DFT results

crystal & space group & case & functional & remark & substitution energy [eV] \\
\hline
rhombohedral Mn5Al8 & R3m, no. 160 & Ni incorporated on the Mn sublattice (next to 8 Al and 4 Mn), sublattice concentration 1/10 & r²SCAN & doubtful & -0.4 \\